We ran HSE06+D3(BJ) on Mo on Al's site near the interface of amorphous Al2O3 on monolayer MoS2 (2.3 Å into the amorphous Al2O3 from interface 1, at a site bonded to 4 O) (remark: one site in one model; shallow levels aren't counted; includes a wider rearrangement of the stack) and found that its stable charge state with the Fermi level at the VBM of monolayer MoS2 is 3 e and its lowest-energy charge state when the Fermi level is at the conduction band edge of the MoS2 monolayer is 1 e.

We ran r2SCAN+rVV10 on an O vacancy with added F near the interface of amorphous SiO2 on monolayer MoS2 (1.8 Å into the amorphous SiO2 from interface 1) (remark: one site in one model; shallow levels aren't counted; includes a wider rearrangement of the stack) and found that its stable charge state with the Fermi level at the VBM of monolayer MoS2 is 1 e and its lowest-energy charge state when the Fermi level is at the conduction band edge of the MoS2 monolayer is 0.00 e.